First-principles data

We ran PBEsol on Nb2O5 (space group Pmm2) (-1% biaxial strain in the (010) plane) and found that its conduction-band effective mass is 0.54 m₀. In the lab, Nb2O5 (α) shows an electron mass of 4 m_e (oxygen-deficient, n-type, Seebeck effect).

When KFeSe₂ (space group #15) ((001)-plane biaxial strain: +1.5%) is calculated with LDA (remark: doubtful), the conduction-band effective mass is 2.45 m₀.

We ran PBEsol on TiWO5 (space group Pmc21) and found that its conduction-band effective mass is 0.98 m₀.

When Ba2Bi2Se5 (space group P-3m1) is calculated with LDA (VWN), the conduction-band effective mass is 0.21 m₀.

We ran PBE on TiO2-II (space group Pbcn) (-1% uniaxial strain along [010]) (remark: doubtful) and found that its conduction-band effective mass is 2.01 m₀. Experimentally, unstrained TiO2 (anatase, I41/amd) has an electron mass of 1 m_e (single crystal).

When a sheet of InGaSe2 (+1.5% biaxial strain in its plane) is calculated with r²SCAN, the conduction-band effective mass is 0.17 m₀.

We ran LDA on SnGe₃Se₄ (space group #6) and found that its conduction-band effective mass is 0.17 m₀.

We ran LDA on Al₂NP (space group #187) and found that its conduction-band effective mass is 0.13 m₀.

When SnWO₅ (space group #107) is calculated with r2SCAN+rVV10, the conduction-band effective mass is 1.34 m₀.

When Zn₃Al₂SnO₈ (space group #8) is calculated with r²SCAN, the conduction-band effective mass is 0.30 m₀.

When KAlTi₂O₆ (space group #25) is calculated with PBEsol+U, the conduction-band effective mass is 0.98 m₀.

When Cd₅SnS₅Se (space group #156) (P = 0.5 GPa) is calculated with r²SCAN, the conduction-band effective mass is 0.28 m₀.